* BeZn3Se2S2 (Cmm2): GLLB-SC reciprocal of the direction-averaged inverse hole effective mass 0.469 m₀
* RbInP (C2/m): r²SCAN+rVV10+SOC reciprocal of the direction-averaged inverse hole effective mass 0.500 m₀
* Li2SiTeSe2 (Cmc21): HSE06 reciprocal of the direction-averaged inverse hole effective mass 0.500 m₀
* Ca6Si2SO (C2/m): mBJ reciprocal of the direction-averaged inverse hole effective mass 0.342 m₀
* Bi2O2ClBr (P4mm), isolated sheet, 1-layer-thick film: rev-vdW-DF2 (remark: doubtful) reciprocal of the direction-averaged inverse hole effective mass 1.166 m₀
* Zn2In2O5 (R3m): r2SCAN reciprocal of the direction-averaged inverse hole effective mass 1.928 m₀
* BaPbTi2O6 (Pmm2): r2SCAN reciprocal of the direction-averaged inverse hole effective mass 0.642 m₀
* Ca4GeTe3Se2 (P1): PBEsol reciprocal of the direction-averaged inverse hole effective mass 0.635 m₀, ΔH_mix relative to Ca4GeSe5 (I4) and Ca4GeTe5 (I4) 23.12 meV per atom
* Na4CuAgCl6 (Cmmm): r2SCAN (remark: doubtful) reciprocal of the direction-averaged inverse hole effective mass 2.430 m₀
* YGaI4 (C2/m), isolated sheet, 1-layer-thick film: r²SCAN+rVV10 reciprocal of the direction-averaged inverse hole effective mass 0.625 m₀
* Sc2Bi2Sb2Te9 (Cm): rVV10 (remark: doubtful: differences from other cells or methods may come from unequal k-meshes, smearings or other settings) reciprocal of the direction-averaged inverse hole effective mass 0.252 m₀
* KRbSn2SO2 (C2/m): SCAN reciprocal of the direction-averaged inverse hole effective mass 0.181 m₀
* Rb2In2SeS3 (Pm): PBEsol (remark: doubtful) reciprocal of the direction-averaged inverse hole effective mass 0.762 m₀
* KNaPdSe2 (Cmc2_1): PBEsol reciprocal of the direction-averaged inverse hole effective mass 1.696 m₀, Voigt–Reuss–Hill shear modulus 15.58 GPa, Hill-averaged Young's modulus 40.23 GPa, polycrystalline Poisson's ratio ν (Hill average) 0.291, aggregate compressional wave velocity VP 3.462 km s⁻¹
* NbTeSeI2 (C2/m): LDA reciprocal of the direction-averaged inverse hole effective mass 1.167 m₀
* Ag2In2SSe3 (C2): r2SCAN reciprocal of the direction-averaged inverse hole effective mass 0.213 m₀, Voigt–Reuss–Hill shear modulus 13.84 GPa, Hill-averaged Young's modulus 37.90 GPa, polycrystalline Poisson's ratio ν (Hill average) 0.369, aggregate compressional wave velocity VP 3.496 km s⁻¹, polycrystalline transverse sound velocity 1.590 km s⁻¹
* Ba2AuN (R-3m): r2SCAN (remark: doubtful) reciprocal of the direction-averaged inverse hole effective mass 0.545 m₀
* Sr3CaZr4O12 (P-42m): TM (remark: doubtful) reciprocal of the direction-averaged inverse hole effective mass 1.091 m₀
* MgCd3S3Se (Cm): r²SCAN+rVV10 reciprocal of the direction-averaged inverse hole effective mass 0.412 m₀
* Pb2Sn4Zn2SeS7 (P1): r2SCAN reciprocal of the direction-averaged inverse hole effective mass 0.376 m₀
* CdZn4SeS3Te (C2): PBEsol reciprocal of the direction-averaged inverse hole effective mass 0.476 m₀, ΔH_mix relative to CdZn4Se4Te (Imm2) and CdZn4S4Te (Imm2) 4.881 meV per atom
* ordered PbSe0.375Te0.625 (P2/m): WC reciprocal of the direction-averaged inverse hole effective mass 0.117 m₀
* MgCdZn3Te5 (Imm2): MS0 reciprocal of the direction-averaged inverse hole effective mass 0.283 m₀
* InSb3Se6 (P2_1/m): N12 (remark: doubtful) reciprocal of the direction-averaged inverse hole effective mass 0.731 m₀
* Re2SSe2Te (P-1), isolated sheet, 2L: rVV10 reciprocal of the direction-averaged inverse hole effective mass 0.941 m₀
* Cs2InCrI3Cl3 (Fmm2): PBEsol reciprocal of the direction-averaged inverse hole effective mass 0.260 m₀, max. Γ phonon freq. (computed cell) 293.8 cm⁻¹, largest single-site spin moment (m_max) 2.837 μB
* Li12As2BiP (Imm2): vdW-DF (remark: doubtful) reciprocal of the direction-averaged inverse hole effective mass 0.402 m₀
* Na2CdGeO4 (I-4): r2SCAN reciprocal of the direction-averaged inverse hole effective mass 2.926 m₀, Voigt–Reuss–Hill shear modulus 21.37 GPa, Hill-averaged Young's modulus 58.22 GPa, single-crystal elastic constant C11 103.3 GPa, single-crystal elastic constant C12 51.84 GPa
* Sr5N2Se2 (C2/m): LDA reciprocal of the direction-averaged inverse hole effective mass 1.190 m₀
* PtSe2Br2 (C2/m): HLE17 (remark: doubtful) reciprocal of the direction-averaged inverse hole effective mass 0.560 m₀
* CaB2F8 (C2/m): SOGGA (remark: doubtful) reciprocal of the direction-averaged inverse hole effective mass 6.978 m₀
* K2TeBr4I2 (C2/m): r²SCAN+SOC reciprocal of the direction-averaged inverse hole effective mass 1.709 m₀